Computed values

Within DFT (PBE), the (1 0 1) Co₂LaAs₂ surface (I4/mmm) (slab thickness = 3.8 Å) is found to have a workfunction of 4.46 eV.